## PtNiGe2 in Pmc21, uniaxial [001] strain of -3%, laterally clamped
PBEsol results
mean distance to the closest neighbouring atom: 2.374 Å
minimum first-shell distance around Ge: 2.353 Å
longest center-to-vertex distance in the Ge coordination polyhedron: 2.856 Å

## Mg2LaTaO6 in R-3, biaxially strained by +2% in the (0001) plane, cell otherwise fixed
PBEsol results
mean distance to the closest neighbouring atom: 2.068 Å
minimum first-shell distance around La: 2.431 Å
longest center-to-vertex distance in the La coordination polyhedron: 2.431 Å

## Cd8S7Se in P3m1, uniaxial [1-100] strain of +4.5%, laterally clamped
LDA results
mean distance to the closest neighbouring atom: 2.534 Å
minimum first-shell distance around S: 2.523 Å
longest center-to-vertex distance in the S coordination polyhedron: 2.554 Å

## CdO in Pnma, keeping the HgO lattice
PBE+D3(BJ) results
mean distance to the closest neighbouring atom: 2.152 Å
average of the 2 shortest interatomic distances from the Cd site: 2.160 Å

## GeScSb3S7 in P3m1, uniaxial [0001] strain of -3%, laterally clamped
rVV10 results
mean distance to the closest neighbouring atom: 2.674 Å
minimum first-shell distance around S: 2.530 Å
longest center-to-vertex distance in the S coordination polyhedron: 2.966 Å

## CuZn2GaS4 in I-42m, +1.5% uniaxial strain along [001], other dimensions held
PBEsol results
mean distance to the closest neighbouring atom: 2.301 Å
minimum first-shell distance around Ga: 2.300 Å
longest center-to-vertex distance in the Ga coordination polyhedron: 2.300 Å

## VSe2, sheet, +1.5% biaxial strain in its plane
PBEsol results
remark: not the ground state
mean distance to the closest neighbouring atom: 2.472 Å
thickness between the outermost atoms: 3.131 Å
minimum first-shell distance around V: 2.472 Å
longest center-to-vertex distance in the V coordination polyhedron: 2.472 Å

## La2PtO4 in I4/mmm, keeping the La2CuO4 lattice
PBEsol results
mean distance to the closest neighbouring atom: 2.185 Å
average of the 4 shortest interatomic distances from the Pt site: 1.981 Å

## 1T-PtSe2 in P-3m1, keeping the PtS2 lattice
r2SCAN+D3(BJ) results
mean distance to the closest neighbouring atom: 2.468 Å
average of the 3 shortest interatomic distances from the Se site: 2.468 Å

## Y2InN3 in P-3m1, on the lattice of Sc2InN3
PBE results
mean distance to the closest neighbouring atom: 2.282 Å
average of the 6 shortest interatomic distances from the Y site: 2.304 Å

## Cs2PtCl6 in Fm-3m, +1.5% uniaxial strain along [001], other dimensions held
PBE results
mean distance to the closest neighbouring atom: 2.666 Å
minimum first-shell distance around Pt: 2.354 Å
longest center-to-vertex distance in the Pt coordination polyhedron: 2.354 Å

## InSbSe3, sheet, on the lattice of BiSbSe3
PBE results
mean distance to the closest neighbouring atom: 2.806 Å
thickness between the outermost atoms: 6.470 Å
average of the 6 shortest interatomic distances from the In site: 2.849 Å

## ScBiAl2O6 in P4/mmm, on the lattice of LuBiAl2O6
PBEsol results
mean distance to the closest neighbouring atom: 1.991 Å
average of the 12 shortest interatomic distances from the Sc site: 2.581 Å

## SrBi3 in Pm-3m
PBEsol results
mean distance to the closest neighbouring atom: 3.526 Å
lattice constant a: 4.987 Å
average of the 12 shortest interatomic distances from the Sr site: 3.526 Å
expt.: a = 5.042 Å (L1_2)

## MnPS3 in C2/m, -4.5% uniaxial strain along [100], other dimensions held
rev-vdW-DF2 results
mean distance to the closest neighbouring atom: 2.129 Å
minimum first-shell distance around P: 2.021 Å
longest center-to-vertex distance in the P coordination polyhedron: 2.218 Å

## HfNbO4 in P-4m2, on the lattice of HfTiO4
PBE results
mean distance to the closest neighbouring atom: 2.027 Å
average of the 4 shortest interatomic distances from the Nb site: 2.017 Å